Task: estimate the DFT-r2SCAN result for LaFe9Al2 (P4/mbm).
Answer: formation enthalpy 0.0 eV atom⁻¹

Q: What does r²SCAN+U give for RbNi4P3O12 (#58)?
A: The formation enthalpy is -2.1 eV atom⁻¹.

Task: estimate the DFT-r2SCAN result for AgIrZr4 (#123).
Answer: formation enthalpy -0.4 eV atom⁻¹

Task: estimate the r²SCAN+rVV10 result for C13H10O3 (#2).
Answer: formation enthalpy -0.2 eV atom⁻¹

Q: What does DFT-r2SCAN give for Zn2NiCo (#139)?
A: The formation enthalpy is -0.1 eV atom⁻¹.

Task: estimate the DFT-r2SCAN result for Ba4Pt3Ge (Pmm2).
Answer: formation enthalpy -0.8 eV atom⁻¹

Q: What does DFT-r2SCAN give for Ni (#194)?
A: The formation enthalpy is 0.0 eV atom⁻¹.

Q: What does DFT-r2SCAN give for DyTbO2Se (#156)?
A: The formation enthalpy is -3.5 eV atom⁻¹.

Task: estimate the r²SCAN+U result for VCoMg14O16 (#123).
Answer: formation enthalpy -2.9 eV atom⁻¹

Q: What does DFT-r2SCAN give for Pd20U3Si6 (#225)?
A: The formation enthalpy is -0.7 eV atom⁻¹.

Q: What does DFT-r2SCAN give for BiY6P3S2 (#12)?
A: The formation enthalpy is -1.9 eV atom⁻¹.

Task: estimate the r²SCAN+rVV10 result for Bi2YbCaK2 (#115).
Answer: formation enthalpy -0.8 eV atom⁻¹

Q: What does r²SCAN+rVV10 give for C6H8N6O4 (#2)?
A: The formation enthalpy is -0.3 eV atom⁻¹.

Task: estimate the DFT-r2SCAN result for Ni2In9 (P2/m).
Answer: formation enthalpy 0.0 eV atom⁻¹

Task: estimate the r²SCAN+rVV10 result for NpPdTlS3 (#11).
Answer: formation enthalpy -1.1 eV atom⁻¹

Q: What does DFT-r2SCAN give for Hf2Ag3In2 (C2/m)?
A: The formation enthalpy is -0.1 eV atom⁻¹.

Task: estimate the DFT-r2SCAN result for Sn2YBa3O9 (#164).
Answer: formation enthalpy -2.7 eV atom⁻¹

Q: What does r²SCAN+rVV10 give for NaBr7 (#2)?
A: The formation enthalpy is -0.4 eV atom⁻¹.

Q: What does DFT-r2SCAN give for SrPt6Au6 (Immm)?
A: The formation enthalpy is -0.2 eV atom⁻¹.

Task: estimate the DFT-r2SCAN result for Zn3MgY (#63).
Answer: formation enthalpy -0.3 eV atom⁻¹

Q: What does DFT-r2SCAN give for InIrNb (#189)?
A: The formation enthalpy is -0.4 eV atom⁻¹.

Task: estimate the DFT-r2SCAN result for AlIrNiMn (#216).
Answer: formation enthalpy -0.7 eV atom⁻¹

Task: estimate the DFT-r2SCAN result for Ta2TiSi (#63).
Answer: formation enthalpy -0.4 eV atom⁻¹

Task: estimate the DFT-r2SCAN result for CrWY2Si2C (#8).
Answer: formation enthalpy -0.6 eV atom⁻¹